First-principles data

- cubic Hf2MoIn (110) surface (Fm-3m, #225), slab: large: r2SCAN meta-GGA H adsorption energy (r2SCAN) -1.24 eV, N adsorption energy (r2SCAN) -2.72 eV, hydrogen adsorption energy minus nitrogen adsorption energy with the r2SCAN meta-GGA functional 1.48 eV
- orthorhombic Mo3Pd5 (001) surface (Pmm2, #25): r2SCAN meta-GGA H adsorption energy (r2SCAN) -0.52 eV, S adsorption energy (r2SCAN) -2.371 eV, hydrogen adsorption energy minus sulfur adsorption energy with the r2SCAN meta-GGA functional 1.86 eV